DFT results

| Compound | System | Theory | Remark | Result |
|---|---|---|---|---|
| CH3-capped (101) facet of SiO2 in the α-cristobalite phase with 4.9 Si–CH3 bonds per nm² | Cl atom (bonded to C of the surface) of reacted Cl2 (split into CH3Cl (with CH3 from the slab, with no bond to the surface) and Cl (on Si)), coverage 0.61 per nm² | HSE06 ΔSCF on r2SCAN+rVV10 geometries | not checked against measurements; other products may be lower | ΔBE(Cl 2p3/2) vs. Cl bonded to Cl in Cl2(g) -2.80 eV |
| amorphous Al2O3 with 7.2 OH groups/nm² | Cl atom (bonded to Hf, and to Al of the surface) of intact adsorbed HfCl4, coverage 0.90 per nm² | PBEsol ΔSCF on r2SCAN+rVV10 geometries | not checked against measurements; one small patch, and a learned potential made the glass; the surface is metastable, as it has a lower form; a bond of the surface opens | Cl 2p3/2 core-level shift (CLS) from the line of Cl bound to Hf in gas-phase HfCl4 -2.39 eV |
| O-covered Ir(111) (0.25 ML, fcc sites, 2×2) | Cl atom (bonded to Ir of the surface) of reacted TaCl5 (split into Cl4Ta (on Ir and O) and Cl (on Ir)), coverage 0.98 per nm² | RPBE ΔSCF on r2SCAN+rVV10 geometries | not checked against measurements; other products may be lower | Cl 2p3/2 binding energy plus the adsorbate-free surface's work function, minus the mean 2p3/2 binding energy of the inequivalent Cl atoms bonded to Ta in gaseous TaCl5 -3.46 eV |